Simulation summary

## Al(SO4)(OH) (C2/c, No. 15), (100) facet
DFT (r2SCAN) results
ionization energy: 8.41 eV

## cubic GeTe (Fm-3m), (100) surface
DFT (r2SCAN) results
ionization energy: 4.41 eV

## In3VO6(11-20) (R-3, No. 148)
r²SCAN+U results
ionization energy: 4.87 eV

## FeTaTe3 (P21/m), (100) surface
r²SCAN+rVV10 results
ionization energy: 4.73 eV

## BiTaO4 (Pnna), (010) surface
DFT (r2SCAN) results
ionization energy: 5.60 eV

## double perovskite Ba2MgTeO6(111)
r²SCAN+rVV10 results
ionization energy: 4.13 eV

## TlBa2SbO6 (Fm-3m), (311) surface
DFT (r2SCAN) results
ionization energy: 5.64 eV

## HfTi2O6 (Pbcn), (110) surface
DFT (r2SCAN) results
ionization energy: 7.57 eV

## Sb2OF8(001) (C2/c, No. 15)
r²SCAN+rVV10 results
ionization energy: 10.46 eV

## K3Bi2I6Br3(001) (P21/c, No. 14)
r²SCAN+rVV10 results
ionization energy: 6.31 eV

## CsCu2VSe4(010) (Ama2, No. 40)
DFT (r2SCAN) results
ionization energy: 3.97 eV

## BaZn2As2 (P-3m1), (01-11) surface
DFT (r2SCAN) results
ionization energy: 3.56 eV